Calculated properties

Crystal  Space group  Functional  Remark  Speed of sound (shear waves, polycrystal) [km s⁻¹]  θD^el [K]
Sr₄Ni₂AgAuAl₈  Cm  MACE-MPA-0 (machine-learned potential)  -  2.641  310.5
Nb4B7C  P-6m2  HSE06 hybrid DFT  -  5.689  882.0
CuAgGa₄As₂Te₄  C222  DFT (PBEsol)  doubtful: it relaxed to a cell whose proportions differ from the given one's by over 8%  2.065  230.7
TiCo₆Sn₆ intermetallic  P6/mmm  DFT (PBEsol)  -  2.958  395.3
Sr6N2BiSb  Fm-3m  DFT (PBEsol)  -  2.757  299.5
Fe₅Co₂Rh intermetallic  I4/mmm  DFT-LDA  -  3.336  496.4
Cu₂In₂SeS₃  C2  PET-OMat-S (machine-learned potential)  -  2.206  260.5
InGa₂AlP₂As₂  Fmm2  DFT (PBEsol)  -  3.005  351.5
silver indium gallium selenide (Ag₃InGa₂Se₆)  C2/m  PET-OMAD-S (machine-learned potential)  -  1.770  217.3
Sr₄Rh₂Au₂CN  I4/mmm  PET-OMat-S (machine-learned potential)  -  2.106  246.4
Rb2KV3Cl18  Imm2  SevenNet-0 (machine-learned potential)  -  1.051  111.6
RbCo2Se2  I4/mmm  DFT (PBEsol)  -  2.233  272.7
Mn2Pd12BiSb  I4/mmm  PET-OMat-S (machine-learned potential)  -  2.052  272.0
strontium oxide (SrO₃)  Aea2  DFT (PBEsol)  -  2.119  294.8
ZnCo₃Te₄O₁₂  P1̄  MACE-MPA-0 (machine-learned potential)  not the ground state  2.519  359.9
Au₅CuNi₃ intermetallic  Fmm2  SevenNet-0 (machine-learned potential)  doubtful: it relaxed to a cell whose proportions differ from the given one's by over 8%  1.169  160.1
Ba2H2BrCl3  Pm  PET-MAD-S 1.6 (machine-learned potential)  -  1.316  149.8
Nb6CoRh  Pm-3  MACE-MPA-0 (machine-learned potential)  -  3.005  391.4
V₂SnPtS₇Te  Cm  SevenNet-0 (machine-learned potential)  -  1.737  209.3
hafnium chromium zinc nitride (HfCr₃Zn₂N₂)  Cm  MACE-MPA-0 (machine-learned potential)  -  2.810  406.6
Ir₃Co₄ intermetallic  I4/mmm  DFT (PBEsol)  -  3.214  463.1
CaTaNbRu₃ intermetallic  I4/mmm  HSE06 hybrid DFT  -  3.030  388.7
Nb₃W₆TaMo₂ intermetallic  Immm  r2SCAN meta-GGA  -  2.772  363.3
In2Al2GaP3S3  Pmm2  PET-MAD-S 1.6 (machine-learned potential)  -  2.736  317.9
CoRuCu₁₀ intermetallic  Cm  PET-OMat-S (machine-learned potential)  -  2.439  356.4
MgPt4Ni2Pd2  Imm2  EAM (force field)  -  1.987  273.7
AgZnPS₃O  P1  SevenNet-l3i5 (machine-learned potential)  -  1.865  223.5
Zr₄IrPtNi₂Ge₈  Cm  MACE-MPA-0 (machine-learned potential)  -  2.094  267.8
Li2CdSiTeSe3  Cm  PET-OMAD-S (machine-learned potential)  -  1.766  202.1
ZnCd2Hg2Se2Te3  Cm  PET-OMAD-S (machine-learned potential)  -  1.501  160.7
Sc₂Ti₂Ni₇Pd₅ intermetallic  I4̄2m  MACE-MPA-0 (machine-learned potential)  -  2.922  405.6
Mg8Hf3ZrPb4  I4/mmm  PET-MAD-S 1.6 (machine-learned potential)  -  2.192  257.8